r²SCAN+rVV10 run on amorphous-phase Y2Si2O7, reaction Y-O + H2O → Y-OH + H-O of one molecule with one Y-O bond, at one 2.37 Å bond picked as typical, with the attacked Y bonded to 7 O, and the leaving O to 1 Si and 2 Y at angles of 87° and 129° to the bond, in the product (remark: a learned potential made the glass; other bonds change too; the attacked bond doesn't fully break) finished: QTAIM charge of the attacked Y center = 2.30 e, partial charge (Bader) on the leaving O = -1.43 e, Bader charge on the O atom of the molecule = -1.36 e, Bader charge on the transferred H atom = 0.62 e
r²SCAN+rVV10 run on amorphous Y2O3, reaction Y-O + HF → Y-F + H-O of one molecule with one Y-O bond, at one 2.18 Å bond picked for a low product, with the attacked Y bonded to 6 O, and the leaving O to 3 Y at angles of 98° and 110° to the bond, before the molecule comes (remark: a learned potential made the glass) finished: QTAIM charge of the attacked Y center = 2.16 e, partial charge (Bader) on the leaving O = -1.43 e